First-principles data

With r2SCAN with HSE06 band edges, we obtain for Mn(Zn) in Ba2ZnSi2O7 in C2/c (remark: further charges may be stable) a number of singly occupied orbitals in the +2 charge state of 3, a number of singly occupied orbitals in the +1 charge state of 4 and a number of singly occupied orbitals in the 0 charge state of 5.

Calculations on La(Hg) in stannite-type Cu2HgGeS4 with r2SCAN with HSE06 band edges yield a (+/0) level relative to the valence band maximum of 1.08 eV and a (+/0) level's depth below the conduction band minimum of 0.01 eV.

With r2SCAN, we obtain for the (001) facet of Y2RuZn4 in P4/nmm (Y termination above 4 Zn) an electron work function of 3.86 eV.

Calculations on Mn migration by the interstitial mechanism in Ga2O3 in C2/m (β-phase, charge +2, unpaired electrons: 5) with HSE06 yield a migration energy (Em) parallel to [0 1 0] of 0.72 eV.

Calculations on S(i) in tetragonal PdS with HSE06 yield a (2+/+) level relative to the valence band maximum of 0.79 eV, a (2+/+) level's depth below the conduction band minimum of 0.07 eV, a (+/0) level relative to the valence band maximum of 0.83 eV and a (+/0) level's depth below the conduction band minimum of 0.02 eV.

Calculations on the (11-20) facet of Gd3CuSiS7 in P6_3 (Gd termination above GdS, from the bulk band edges) with r2SCAN yield an ionization energy of 4.47 eV.

With r2SCAN, we obtain for the (100) surface of Ag2SiS3 in P21/c (ending in Ag over S) an E_surf of 0.34 J/m2.

With r2SCAN with HSE06 band edges, we obtain for N on O's site in RbTmP4O12 in P21/c (site 4e at 0.27 0.05 0.6) (remark: further charges may be stable; 4f levels left out) a (0/-) level relative to the valence band maximum of 2.62 eV and a (0/-) level's depth below the conduction band minimum of 4.96 eV.

With r2SCAN, we obtain for the (110) surface of MnPt8 in I4/mmm (ending in 3 Pt over MnPt2) an electron work function of 5.55 eV.

Calculations on silver hopping between interstitial positions in zinc-blende ZnS (singly positive) with RPA+ on HSE06's orbitals (remark: this method missed its lab check) yield an E_mig for diffusion in three dimensions of 0.32 eV.

With r2SCAN+rVV10 with HSE06 band edges, we obtain for Te(Cd) in ordered CdTe0.5Se0.5 in P-4m2 (remark: further charges may be stable) a (2+/+) level relative to the valence band maximum of 0.14 eV, a (2+/+) level's depth below the conduction band minimum of 1.21 eV, a (+/0) level relative to the valence band maximum of 0.49 eV and a (+/0) level's depth below the conduction band minimum of 0.86 eV.

With r2SCAN+rVV10, we obtain for Ca2AtCl3 in C2/m an electron affinity EEA of the free-standing monolayer of 2.25 eV, a single-layer thickness (outermost atoms, center to center) of 4.56 Å, a bulk interlayer spacing of 6.42 Å and a closest atomic contact between neighboring layers of 3.92 Å.